crystal  symmetry  system  method  remark  result
the reaction SiH2Cl2* → SiH2Cl* + Cl* on Ni/Si-terminated NiSi(111) precovered with 8.6 CO per nm²  -  1.16 nm² cell  harmonic transition-state theory on rev-vdW-DF2  this method missed its lab check on clean surfaces' barriers; the surface itself rearranges; the layer rearranges into a higher form than its reference, and a lower one may exist; the barrier may be too high, as the path starts above the reactants' lowest state  lg(k_rev/s⁻¹) at 300 °C, site-normalised, unit coverages -15.6
GaInZnO₄  No. 160  Sr atom occupying an In lattice site, under the most favourable growth conditions for the dopant, Δμ_Sr = -5.3 eV and Δμ_In = -2.98 eV relative to the elemental phases  r²SCAN with HSE06 band edges  not checked against measurements  defect formation energy of the +1 charge state for E_F at the valence band edge 2.49 eV
o-HfO₂  No. 29  C atom occupying an O lattice site, O site with 3 Hf ligands, mean bond length 2.10 Å, net spin moment 1 μB when the charge is +1 and 0 μB when it is 0, metastable geometry at charge +1  HISS  such values missed their lab check  E_em^vert (e⁻ capture, initial q = +1) 2.07 eV; vertical optical ionization energy, electron to the conduction band, initial charge state 0 4.49 eV; vertical photoluminescence energy for hole capture at charge 0 2.48 eV; vertical optical ionization energy, hole to the valence band, initial charge state +1 4.89 eV
beta-Ga₂O₃  -  Li–N defect pair (Li_Ga–N_O), charge +1, spin 1, on the Ga site with 4 O at a mean 1.84 Å and the O site with 3 Ga at a mean 1.91 Å, about C1 symmetry, nucleus: O with 1 N at 1.27 Å, 1 Li at 1.92 Å and 1 Ga at 1.99 Å, 1.27 Å from the atom with the most spin  r²SCAN on HSE06 geometries  in a test radical the isotropic part was over 25% off the all-electron value  ¹⁷O hyperfine coupling (A_xx + A_yy + A_zz)/3 -34.7 MHz; anisotropic part b of the ¹⁷O hyperfine interaction (A∥ = a_iso + 2b) 18.2 MHz
indium zinc oxide (amorphous, 1 In per 3 Zn)  -  O atom (bonded to 1 In and 2 Zn; 3.21 Å from the defect) at an O vacancy holding one H (charge +1; as H on metal; the missing O was bonded to 1 In and 3 Zn; nearest metals Zn at 2.0 Å, Zn at 2.1 Å, In at 2.4 Å, Zn at 2.8 Å and Zn at 3.4 Å)  r2SCAN meta-GGA  not checked against measurements; a learned potential made the glass; without the cell's charged background, about 0.2 eV higher per unit of positive charge; with the core hole its sign may differ  O 1s binding energy shift in the initial-state approximation, relative to the O mean in the pristine film -0.14 eV; initial-state O 1s core-level shift (CLS) from the same atom's binding energy in the pristine structure 0.18 eV
third transition state in the aqueous cleavage of the Si-Si bond of SiH3-SiH3 (a cluster model of silicon) by OH⁻  -  1 further explicit water, etchant at 1 mol/L, associative path; at this point: H transfer  ωB97M-V/SMD//B3LYP-D4  -  IAO partial charge of the central Si 1.01 e; leaving-silicon IAO charge -0.05 e
GaMe3 adsorbed on 4H-SiC(000-1), with one H on each top C atom  -  non-dissociative adsorption, θ = 1.02 nm⁻²  r²SCAN+rVV10  -  minimum nonbonded Ga(ads)···H(surf) distance 2.93 Å
(100) HfF₄ with one additional HfF₄ unit  -  ligand transfer F* + Hacac → acac* + HF, which hands acac to the added Hf atom (originally bonded to 6 F), 1.52 nm² slab cell  r²SCAN+rVV10  -  new oxygen–hafnium bond length in the product 2.06 Å
R3m phase of InGaZnO₄ with tantalum impurities occupying 4% of the gallium lattice sites (4.9×10²⁰ per cm³)  -  crystalline, separate Ga and Zn layers, periodic dopants (q = 0), undoped r2SCAN cell, w/o SOC  TASK on r²SCAN geometries  not checked against measurements  average position of the lowest Ta d state in the conduction band above E_VBM 4.12 eV; bottom of the first Ta d level in the conduction band relative to the valence band top 4.09 eV; top of the lowest Ta d-state band in the conduction band, VBM-referenced 4.18 eV; filling of the lowest tantalum d level in the conduction band 0.0 %; Ta contribution to the lowest Ta d level in the conduction band 69 %
Ga-P bond-breaking step in wet etching of GaP (modeled by the Ga(OH)₂(H₂O)-PH₂ cluster) by liquid water  -  hydrolysis in pure water, 2 additional explicit water molecules  PBE0-D3(BJ)/SMD//B3LYP-D4  this method missed its lab check; includes the metal's uptake of water; the metal may hold too few waters  ΔG(intermediate) vs. separated reactants (bond intact, no new ligand on the metal except H2O, 25 °C) 13.8 kJ/mol
NbSi₂  No. 180  freestanding nanowire (growth direction [21̄1̄0], diameter 1.18 nm), Nb₁₂Si₂₄ per period, 36 atoms in total  r2SCAN meta-GGA  not checked against measurements; partly reconstructed from the ideal cut; magnetic here, unlike the bulk, perhaps spuriously  excess energy with respect to bulk at 0 K 0.714 eV per atom; (E − E_bulk)/A at 0 K (A the nominal surface area) 2.31 J m⁻²
indium gallium oxide (amorphous, 1 In per 1 Ga)  -  Ga atom (bonded to 4 O; 2.94 Å from the defect) at an O vacancy holding one H (charge +1; as H on metal; the missing O was bonded to 3 Ga; nearest metals Ga at 1.7 Å, Ga at 2.0 Å, Ga at 2.3 Å, Ga at 3.3 Å and In at 3.5 Å)  HSE06 on r²SCAN geometries  such values missed their lab check; a learned potential made the glass; the sign means little, as η is near 1  C_Q(⁷¹Ga) -14.3 MHz